At the r2SCAN with HSE06 band edges level, Ir3Rh on amorphous ZrO2 (remark: a learned potential made the glass; doubtful) shows a barrier height Φ_Bp of 3.17 eV.